{"formula": "HfTaNbC3", "sg": "P-3m1", "xc": "PBEsol", "lowest zone-centre optic mode frequency (negative when imaginary) [cm⁻¹]": 81.47, "phonon-limited in-plane resistivity ρab at 300 K [uOhm cm]": 22.71, "e-ph resistivity at 300 K (I ∥ c) [uOhm cm]": 23.77, "total EPC strength λ": 0.585, "electron mean free path λ (300 K) [nm]": 5.283}
{"formula": "rhombohedral Ga4BNP4", "sg": "R3m", "xc": "PET-OMAD-S (machine-learned potential)", "lowest zone-centre optic mode frequency (negative when imaginary) [cm⁻¹]": 58.23}